{"formula": "tetragonal perovskite BaTiO3", "case": "C_Ba", "xc": "r²SCAN with HSE06 band edges", "remark": "the perfect host is probably unstable at 0 K; the host's gap is unsure", "(2+/0) thermodynamic transition level above the valence band edge [eV]": 3.03, "(2+/0) thermodynamic transition level below the conduction band edge [eV]": 0.28}
{"formula": "4H-SiC", "sg": "P63mc", "case": "Ca on Si's site, in its lowest form at each charge", "xc": "r²SCAN", "remark": "not checked against measurements", "(1-/2-) thermodynamic transition level above the valence band edge [eV]": 1.28, "pressure coefficient of the (-1/-2) transition level relative to the valence band maximum [meV/GPa]": 6, "d[E_C − ε(-1/-2)]/dP [meV/GPa]": -4}
{"formula": "diamond cubic Si", "sg": "Fd-3m", "case": "As_Si–C_i center, N↑ − N↓ equivalent to 1 μB at q = 0 and 0 μB at q = -1", "xc": "r²SCAN", "remark": "it has rearranged away from the named sites; this method missed its lab check", "(0/1-) thermodynamic transition level above the valence band edge [eV]": 0.57, "(0/1-) thermodynamic transition level below the conduction band edge [eV]": 0.20}
{"formula": "substitutional O on one Se site with an adjacent Se vacancy on the opposite side of free-standing monolayer 2H-WSe2", "xc": "rev-vdW-DF2", "remark": "such values missed their lab check", "(0/1-) thermodynamic transition level above the valence band edge [eV]": 1.50, "(0/1-) thermodynamic transition level below the conduction band edge [eV]": 0.10, "position of the 0/-1 defect transition level relative to E_vac [eV]": -3.81}
{"formula": "CuAu-ordered GaAlAs2", "sg": "P-4m2", "case": "Ge on Ga's site, an ordered alloy", "xc": "HSE", "remark": "not converged with the cell's size; this method missed its lab check", "(1+/0) thermodynamic transition level above the valence band edge [eV]": 1.67, "(1+/0) thermodynamic transition level below the conduction band edge [eV]": 0.18}
{"formula": "2H-AlN", "case": "P_N, most stable geometry for each charge state", "xc": "r²SCAN", "remark": "not checked against measurements", "(1+/0) thermodynamic transition level above the valence band edge [eV]": 0.50, "pressure coefficient of the (+1/0) transition level relative to the valence band maximum [meV/GPa]": 5, "d[E_C − ε(+1/0)]/dP [meV/GPa]": 37}
{"formula": "orthorhombic SrBi2Ta2O9", "sg": "Cmc2_1", "case": "Ga_Bi", "xc": "DD-RSH-CAM", "remark": "a charge may not be stable; a lower state may be missing", "(0/2-) thermodynamic transition level above the valence band edge [eV]": 4.21, "(0/2-) thermodynamic transition level below the conduction band edge [eV]": 0.26}
{"formula": "hafnon (HfSiO4)", "case": "Mo_i", "xc": "DD-RSH-CAM", "remark": "a lower state may be missing; less sure for a partly filled d or f shell; an unsure finite-size correction; this method missed its lab check", "(6+/5+) thermodynamic transition level above the valence band edge [eV]": 1.38, "(6+/5+) thermodynamic transition level below the conduction band edge [eV]": 7.48}
{"formula": "2H-WS2", "case": "F_S", "xc": "DD-RSH-CAM", "remark": "this method missed its lab check", "(1+/0) thermodynamic transition level above the valence band edge [eV]": 0.63, "(1+/0) thermodynamic transition level below the conduction band edge [eV]": 0.98, "(0/1-) thermodynamic transition level above the valence band edge [eV]": 1.36, "(0/1-) thermodynamic transition level below the conduction band edge [eV]": 0.26}
{"formula": "monoclinic HfO2", "sg": "P2_1/c", "case": "Er_Hf", "xc": "DD-RSH-CAM", "remark": "this method missed its lab check; 4f levels left out", "(1+/1-) thermodynamic transition level above the valence band edge [eV]": 1.52, "(1+/1-) thermodynamic transition level below the conduction band edge [eV]": 5.26}
{"formula": "h-BN", "sg": "P63/mmc", "case": "interstitial Mo", "xc": "r²SCAN+rVV10 with HSE06 band edges", "remark": "a lower state may be missing; less sure for a partly filled d or f shell; an unsure finite-size correction; the host's gap may be too narrow", "(2+/1+) thermodynamic transition level above the valence band edge [eV]": 1.13, "(2+/1+) thermodynamic transition level below the conduction band edge [eV]": 4.38}
{"formula": "interstitial Ni inside the layer in free-standing monolayer GaSe", "xc": "HSE", "remark": "such values missed their lab check", "(1+/0) thermodynamic transition level above the valence band edge [eV]": 1.13, "(1+/0) thermodynamic transition level below the conduction band edge [eV]": 1.72, "position of the +1/0 defect transition level relative to E_vac [eV]": -5.18, "(0/1-) thermodynamic transition level above the valence band edge [eV]": 2.99, "(0/1-) thermodynamic transition level below the conduction band edge [eV]": -0.14, "position of the 0/-1 defect transition level relative to E_vac [eV]": -3.32}
{"formula": "Sb on Ga's site in free-standing monolayer GaS", "xc": "rev-vdW-DF2", "remark": "such values missed their lab check", "(2+/1+) thermodynamic transition level above the valence band edge [eV]": -0.04, "(2+/1+) thermodynamic transition level below the conduction band edge [eV]": 2.47, "position of the +2/+1 defect transition level relative to E_vac [eV]": -6.49, "(1+/0) thermodynamic transition level above the valence band edge [eV]": 0.53, "(1+/0) thermodynamic transition level below the conduction band edge [eV]": 1.90, "position of the +1/0 defect transition level relative to E_vac [eV]": -5.92}
{"formula": "Te on Ga's site in free-standing monolayer GaTe", "xc": "r²SCAN+rVV10 + SOC", "remark": "such values missed their lab check", "(1+/0) thermodynamic transition level above the valence band edge [eV]": 0.13, "(1+/0) thermodynamic transition level below the conduction band edge [eV]": 1.58, "position of the +1/0 defect transition level relative to E_vac [eV]": -5.28, "(0/1-) thermodynamic transition level above the valence band edge [eV]": 0.85, "(0/1-) thermodynamic transition level below the conduction band edge [eV]": 0.86, "position of the 0/-1 defect transition level relative to E_vac [eV]": -4.56}
{"formula": "zinc-blende GaAs", "case": "Ti_i, most stable geometry for each charge state", "xc": "r²SCAN", "(2+/1+) thermodynamic transition level above the valence band edge [eV]": 0.30, "pressure coefficient of the (+2/+1) transition level relative to the valence band maximum [meV/GPa]": -17, "d[E_C − ε(+2/+1)]/dP [meV/GPa]": 128}
{"formula": "monoclinic ZrO2", "case": "Mg_Zr–V_O center, most stable geometry for each charge state", "xc": "HSE", "remark": "its two charges lie on unlike sites or axes; not checked against measurements", "(1-/2-) thermodynamic transition level above the valence band edge [eV]": 4.91, "pressure coefficient of the (-1/-2) transition level relative to the valence band maximum [meV/GPa]": 6, "d[E_C − ε(-1/-2)]/dP [meV/GPa]": -10}
{"formula": "O at an interstitial site in a-InGaZnO4", "case": "at a site where it rests at charge 0 as a peroxide ion, with O bonded to Ga at 2.00 Å, Zn at 2.28 Å, and O bonded to Ga at 1.93 Å, Zn at 2.14 Å, In at 2.43 Å", "xc": "r²SCAN", "remark": "a learned potential made the glass; not checked against measurements, and a related check on crystals missed; one site in one model; includes a lasting rearrangement of the glass", "(0/2-) thermodynamic transition level above the valence band edge [eV]": 0.51}
{"formula": "α-Al2O3", "case": "P_Al", "xc": "r²SCAN with HSE06 band edges", "remark": "an unsure finite-size correction; the host's gap may be too narrow", "(2-/4-) thermodynamic transition level above the valence band edge [eV]": 7.32, "(2-/4-) thermodynamic transition level below the conduction band edge [eV]": 0.79}
{"formula": "in-plane F_S + V_S pair in a suspended 2H-MoS2 monolayer", "xc": "r²SCAN+rVV10", "remark": "such values missed their lab check", "(1+/0) thermodynamic transition level above the valence band edge [eV]": 0.61, "(1+/0) thermodynamic transition level below the conduction band edge [eV]": 1.16, "position of the +1/0 defect transition level relative to E_vac [eV]": -5.55, "(0/1-) thermodynamic transition level above the valence band edge [eV]": 1.70, "(0/1-) thermodynamic transition level below the conduction band edge [eV]": 0.07, "position of the 0/-1 defect transition level relative to E_vac [eV]": -4.46}
{"formula": "Ru_Pt defect in a free-standing 1T-PtSe2 monolayer", "xc": "HSE", "remark": "such values missed their lab check", "(1-/2-) thermodynamic transition level above the valence band edge [eV]": 2.34, "(1-/2-) thermodynamic transition level below the conduction band edge [eV]": -0.37, "position of the -1/-2 defect transition level relative to E_vac [eV]": -3.79}
{"formula": "O_Sn in free-standing monolayer SnO", "xc": "dielectric-dependent range-separated hybrid r²SCAN", "remark": "the same atoms are lower as another defect; such values missed their lab check", "(1+/0) thermodynamic transition level above the valence band edge [eV]": 1.05, "(1+/0) thermodynamic transition level below the conduction band edge [eV]": 4.57, "position of the +1/0 defect transition level relative to E_vac [eV]": -6.00, "(0/1-) thermodynamic transition level above the valence band edge [eV]": 2.20, "(0/1-) thermodynamic transition level below the conduction band edge [eV]": 3.42, "position of the 0/-1 defect transition level relative to E_vac [eV]": -4.86}
{"formula": "wurtzite GaN", "case": "As_N–V_Ga center, most stable geometry for each charge state", "xc": "DD-r²SCAN", "remark": "not checked against measurements", "(2-/3-) thermodynamic transition level above the valence band edge [eV]": 3.35, "pressure coefficient of the (-2/-3) transition level relative to the valence band maximum [meV/GPa]": 29, "d[E_C − ε(-2/-3)]/dP [meV/GPa]": 9}
{"formula": "O2 group replacing one Se atom in a suspended 1T-HfSe2 monolayer", "xc": "HSE", "remark": "depends on the cell's size; the same atoms are lower as another defect; one charge is never the lowest in HSE06 (negative U); such values missed their lab check", "(0/1-) thermodynamic transition level above the valence band edge [eV]": 1.09, "(0/1-) thermodynamic transition level below the conduction band edge [eV]": 0.27, "position of the 0/-1 defect transition level relative to E_vac [eV]": -5.05}
{"formula": "rutile SnO2", "sg": "P4_2/mnm", "case": "Ru_Sn, most stable geometry for each charge state", "xc": "HSE", "remark": "not checked against measurements", "(1+/0) thermodynamic transition level above the valence band edge [eV]": 1.37, "pressure coefficient of the (+1/0) transition level relative to the valence band maximum [meV/GPa]": 5, "d[E_C − ε(+1/0)]/dP [meV/GPa]": 50}
{"formula": "N_O in amorphous Ga-Zn oxide (Ga:Zn = 1:2)", "case": "O site, d(Ga–O) = 1.86, 1.87 Å and d(Zn–O) = 2.00 Å in the defect-free cell", "xc": "HSE", "remark": "a learned potential made the glass; not checked against measurements, and a related check on crystals missed; one site in one model", "(1+/1-) thermodynamic transition level above the valence band edge [eV]": 1.60}
{"formula": "Ag_i in amorphous As2Se3", "case": "mean of per-cell minimum-energy sites", "xc": "PBEsol on r²SCAN geometries", "remark": "not checked against measurements; a learned potential made the glass; the guest binds to a flaw of the glass in some cells", "(1+/1-) thermodynamic transition level above the valence band edge [eV]": 0.58}
{"formula": "c-In2O3", "case": "vanadium substituting for indium, most stable geometry for each charge state", "xc": "DD-r²SCAN", "remark": "not checked against measurements", "(1+/0) thermodynamic transition level above the valence band edge [eV]": 2.57, "pressure coefficient of the (+1/0) transition level relative to the valence band maximum [meV/GPa]": 12, "d[E_C − ε(+1/0)]/dP [meV/GPa]": 23}
{"formula": "C", "sg": "Fd-3m", "case": "Cu_i", "xc": "r²SCAN with HSE06 band edges", "remark": "a lower state may be missing; less sure for a partly filled d or f shell; the host's gap may be too narrow", "(1+/0) thermodynamic transition level above the valence band edge [eV]": 3.17, "(1+/0) thermodynamic transition level below the conduction band edge [eV]": 2.13, "(0/2-) thermodynamic transition level above the valence band edge [eV]": 4.35, "(0/2-) thermodynamic transition level below the conduction band edge [eV]": 0.95}
{"formula": "beta-Ga2O3", "case": "Li_Ga–V_O center, most stable geometry for each charge state", "xc": "HSE", "remark": "not checked against measurements", "(2+/1+) thermodynamic transition level above the valence band edge [eV]": 0.64, "pressure coefficient of the (+2/+1) transition level relative to the valence band maximum [meV/GPa]": -14, "d[E_C − ε(+2/+1)]/dP [meV/GPa]": 60}
{"formula": "alpha-Ge", "case": "Gd on Ge's site", "xc": "HSE", "remark": "an unsure finite-size correction; not converged with the cell's size; spin-orbit coupling matters here, and is left out; a charge may not be stable; this method missed its lab check; 4f levels left out", "(1+/0) thermodynamic transition level above the valence band edge [eV]": 0.04, "(1+/0) thermodynamic transition level below the conduction band edge [eV]": 0.72, "(0/1-) thermodynamic transition level above the valence band edge [eV]": 0.13, "(0/1-) thermodynamic transition level below the conduction band edge [eV]": 0.63}
{"formula": "B_S defect in a free-standing 1T-HfS2 monolayer", "xc": "rev-vdW-DF2", "remark": "depends on the cell's size; such values missed their lab check", "(0/2-) thermodynamic transition level above the valence band edge [eV]": 1.61, "(0/2-) thermodynamic transition level below the conduction band edge [eV]": -0.39, "position of the 0/-2 defect transition level relative to E_vac [eV]": -4.91}
{"formula": "α-Si3N4", "case": "Pd_i", "xc": "DD-RSH-CAM", "remark": "a lower state may be missing; less sure for a partly filled d or f shell; this method missed its lab check", "(2+/1+) thermodynamic transition level above the valence band edge [eV]": 0.77, "(2+/1+) thermodynamic transition level below the conduction band edge [eV]": 6.48, "(1+/0) thermodynamic transition level above the valence band edge [eV]": 2.96, "(1+/0) thermodynamic transition level below the conduction band edge [eV]": 4.30, "(0/2-) thermodynamic transition level above the valence band edge [eV]": 6.15, "(0/2-) thermodynamic transition level below the conduction band edge [eV]": 1.10}